First-principles data

r²SCAN run on Hf7SiO16 (space group P1), interstitial C finished: relaxation volume of one C interstitial = 21.1 Å^3, C-induced change in net cell magnetic moment (one atom added) = 0.00 μ_B
r²SCAN run on Zr3PbO (space group Cmcm), interstitial C (remark: with one O atom pushed out of its site) finished: relaxation volume of one C interstitial = 10.1 Å^3
r²SCAN run on GdCa2O3 (space group P-3m1), interstitial C (C_i) finished: relaxation volume of one C interstitial = 16.6 Å^3, C-induced change in net cell magnetic moment (one atom added) = 1.57 μ_B
r²SCAN run on Ta2AlO6 (space group P42/mnm), interstitial C (C_i) finished: relaxation volume of one C interstitial = 4.7 Å^3, C-induced change in net cell magnetic moment (one atom added) = 0.00 μ_B
r²SCAN run on FeMn2Ge3 (space group Cmmm), interstitial C (C_i) finished: relaxation volume of one C interstitial = 8.2 Å^3, C-induced change in net cell magnetic moment (one atom added) = -0.10 μ_B
r²SCAN run on beta-trisilicon tetranitride, interstitial C (C_i) finished: relaxation volume of one C interstitial = 13.9 Å^3, C-induced change in net cell magnetic moment (one atom added) = 0.00 μ_B
r²SCAN run on GdScO2 (space group R-3m), interstitial C finished: relaxation volume of one C interstitial = 5.1 Å^3, C-induced change in net cell magnetic moment (one atom added) = 1.04 μ_B